NaDyF₄ [P1]
functional: r²SCAN
κph,a (300 K, r2SCAN BTE): 2.07 W m⁻¹ K⁻¹
phonon thermal conductivity along b at room temperature from r²SCAN Boltzmann transport calculations: 2.12 W m⁻¹ K⁻¹
κL,c(300 K) from DFT (r2SCAN) + phonon BTE: 2.08 W m⁻¹ K⁻¹
phonon MFP at 50% of cumulative κL at room temperature from the Boltzmann transport equation with r2SCAN: 19.1 nm
isotropic average of the lattice thermal conductivity tensor at room temperature without isotopic disorder (phonon Boltzmann equation, r2SCAN meta-GGA): 2.15 W m⁻¹ K⁻¹
four-phonon (4ph) share of scattering among the phonons responsible for heat transport at room temperature from the Peierls–Boltzmann equation in r2SCAN: 8.0 %

ordered Cd₀.₁₂₅Zn₀.₈₇₅Se [F4̄3m]
functional: r²SCAN
κph,a (300 K, r2SCAN BTE): 9.18 W m⁻¹ K⁻¹
phonon thermal conductivity along b at room temperature from r²SCAN Boltzmann transport calculations: 9.18 W m⁻¹ K⁻¹
κL,c(300 K) from DFT (r2SCAN) + phonon BTE: 9.18 W m⁻¹ K⁻¹
phonon MFP at 50% of cumulative κL at room temperature from the Boltzmann transport equation with r2SCAN: 130.5 nm
isotropic average of the lattice thermal conductivity tensor at room temperature without isotopic disorder (phonon Boltzmann equation, r2SCAN meta-GGA): 9.56 W m⁻¹ K⁻¹
four-phonon (4ph) share of scattering among the phonons responsible for heat transport at room temperature from the Peierls–Boltzmann equation in r2SCAN: 16.0 %